{"formula": "MoTe2(0001) (P6_3/mmc)/WS2(0001) (P6_3/mmc) stack", "xc": "r2SCAN+rVV10", "work of separation [J/m^2]": 0.30, "closest atomic contact across the interface [Å]": 3.67, "interface dipole potential step ΔV [eV]": -0.06}
{"formula": "Rh(001) on ZrSiO4(101) (zircon structure)", "xc": "r2SCAN+rVV10", "remark": "this method failed a lab check: a work of adhesion's change between two substrates", "work of separation [J/m^2]": 1.83, "Wad (capped at 2γ_metal) [J/m^2]": 1.83, "equilibrium contact angle [deg]": 114}
{"formula": "Fd-3m C(100) on P63/mmc AgAlO2(11-20)", "xc": "r2SCAN+rVV10 with HSE06 band edges", "valence band offset (C relative to AgAlO2) [eV]": 0.91, "conduction band offset (C relative to AgAlO2) [eV]": 3.34}
{"formula": "Cr2AlC(0001) (P6_3/mmc)/K2PdCl4(001) (P4/mmm) stack", "xc": "r2SCAN+rVV10", "remark": "this method failed a lab check: work of separation", "work of separation [J/m^2]": 0.18}
{"formula": "As2Te3(201) (C2/m)/CuInSe2(110) (I-42d) stack", "xc": "r2SCAN+rVV10", "work of separation [J/m^2]": 0.29, "closest atomic contact across the interface [Å]": 2.89, "interface dipole potential step ΔV [eV]": -0.70}
{"formula": "P6/mmm LaCu2(10-11) on R-3m NaInS2(10-14)", "xc": "r2SCAN+rVV10 with HSE06 band edges", "remark": "this method failed a lab check: a barrier's change between two metals on one substrate", "electron injection barrier [eV]": 0.18, "hole injection barrier [eV]": 2.63}
{"formula": "R-3m YOF(01-12) on Fm-3m Au(111)", "xc": "r2SCAN+rVV10", "remark": "an idealized interface; this method failed its lab check", "inverse interface capacitance 1/Ci (ions frozen) [m²/F]": 1.6, "clamped-ion EOT penalty [Å]": 0.5}
{"formula": "Fm-3m Co2MnAl(110) on P-4m2 AlInAs2(100) [zincblende (110)]", "xc": "r2SCAN+rVV10 with HSE06 band edges", "remark": "this method failed a lab check: a barrier's change between two metals on one substrate", "electron injection barrier [eV]": 0.44, "hole injection barrier [eV]": 0.96}
{"formula": "I4/mcm Mo2B(101) on P21 Te2O5(001)", "xc": "r2SCAN+rVV10", "closest atomic contact across the interface [Å]": 1.42, "interface dipole potential step ΔV [eV]": -1.42}
{"formula": "Nb on Ga2AsP(001)", "xc": "DFT-r2SCAN", "γ_int [J/m^2]": -0.05}
{"formula": "V2AlC on Si(111)", "xc": "r2SCAN with HSE06 band edges", "remark": "this method failed its lab check", "electron injection barrier [eV]": 0.48, "hole injection barrier [eV]": 0.64}
{"formula": "ErAs(100) (Fm-3m)/Ni2Si(100) (Pnma) stack", "xc": "r2SCAN+rVV10", "work of separation [J/m^2]": 2.19, "closest atomic contact across the interface [Å]": 2.28, "V_CPD [eV]": -0.49}
{"formula": "BaMgF4(010) (Cmc2_1) covered by CuAlO2(01-12) (R-3m)", "xc": "r2SCAN+rVV10 with HSE06 band edges", "valence band offset (CuAlO2 relative to BaMgF4) [eV]": 5.29, "conduction band offset (CuAlO2 relative to BaMgF4) [eV]": -0.67}
{"formula": "Pm-3m VTc(111) on R-3m NiBr2(0001)", "xc": "r2SCAN+rVV10", "closest atomic contact across the interface [Å]": 2.53, "interface dipole potential step ΔV [eV]": -0.78}
{"formula": "Sb replacing Si at the interface between Si(001) and SiO2, dimer interface model", "case": "0.84×10¹⁴ per cm²", "xc": "DFT-r2SCAN", "remark": "a nearly equal site gives another shift; includes band bending; an idealized interface; this method failed its lab check", "dopant-induced potential step at the SiO2/Si interface (positive when SiO2 bands rise relative to Si) [eV]": -0.36}
{"formula": "Os(0001) bonded to sinoite-structured Si2N2O(110)", "xc": "r2SCAN+rVV10 with HSE06 band edges", "electron injection barrier [eV]": 4.16}